Crystal	Space group	Case	Theory	Result	experimental value
CsAcSSe	R3m	-	GGA-PBEsol	calculated smallest direct gap 2.632 eV	-
RbMgBi	P4/nmm	(110) biaxial strain, ε_∥ = -2.25%, ε_⊥ = 0	mBEEF	calculated smallest direct gap 0.855 eV	-
AlInO₂Cl₂	Pmm2	-	r2SCAN+rVV10	calculated smallest direct gap 4.215 eV	-
Li₂Ga₂S₃Se	C2	strained +4.5% in shear between [001] and [010]	r²SCAN	calculated smallest direct gap 3.344 eV	-
AgAlSe₂	P4₂/m	-	evGW@r2SCAN	calculated smallest direct gap 4.822 eV	AgAlSe2 (chalcopyrite, I-42d): band gap = 2.55 eV
AlTe	R3m	-	HSE06+D3(BJ)	calculated smallest direct gap 2.431 eV	-
CaBeF₄	I4₁/a	strained +1.8% in shear between [110] and [001]	HSE	calculated smallest direct gap 10.36 eV; energy relative to the unstrained cell 0.465 meV/atom; shear stress 0.753 GPa	-
SrTa₂O₆	P4/mmm	-	LDA	calculated smallest direct gap 2.669 eV	SrTa2O6 (orthorhombic, Pnma): band gap = 4.4 eV